Simulation summary

Mg3Pd4In2 (space group No. 164) by PET-MAD-S 1.6 (machine-learned potential) (remark: without LO-TO splitting) -> highest-frequency Γ mode without LO–TO splitting 287 cm-1
SrCuIn2Ge (space group No. 107) by PET-MAD-S 1.6 (machine-learned potential) (remark: without LO-TO splitting) -> highest-frequency Γ mode without LO–TO splitting 221 cm-1
GaCl2I (space group No. 2), at a pressure of 1 GPa by rVV10 (remark: without LO-TO splitting) -> highest-frequency Γ mode without LO–TO splitting 388 cm-1
NiWSe4 (space group No. 13) by HSE06 (remark: without LO-TO splitting) -> highest-frequency Γ mode without LO–TO splitting 267 cm-1
BaPt3B2 (space group No. 191) by PET-MAD-S 1.6 (machine-learned potential) (remark: without LO-TO splitting) -> highest-frequency Γ mode without LO–TO splitting 486 cm-1
double perovskite NaLa2TaO6, sheared by +0.75% between the [010] and [100] axes by CHGNet 0.3.0 (machine-learned potential) (remark: without LO-TO splitting) -> highest-frequency Γ mode without LO–TO splitting 649 cm-1
Ga3Al2N2P3 (space group No. 119) by PBEsol (remark: without LO-TO splitting) -> highest-frequency Γ mode without LO–TO splitting 549 cm-1
K2CdSiSe4 (space group I-42m), on the lattice of K2CdSiTe4 by HSE06 (remark: without LO-TO splitting) -> highest-frequency Γ mode without LO–TO splitting 402 cm-1
MgSiPBi (space group I212121) by AM05 (remark: without LO-TO splitting) -> highest-frequency Γ mode without LO–TO splitting 427 cm-1
LaZrBi (space group No. 129) by r²SCAN (remark: without LO-TO splitting) -> highest-frequency Γ mode without LO–TO splitting 197 cm-1
CsKAsH (space group No. 156), at the lattice parameters of CsKPH by B1WC (remark: without LO-TO splitting) -> highest-frequency Γ mode without LO–TO splitting 1932 cm-1
ordered In0.25Al0.75P0.75Sb0.25 (space group No. 25), (001) biaxial strain, ε = +3% by PBEsol (remark: without LO-TO splitting) -> highest-frequency Γ mode without LO–TO splitting 397 cm-1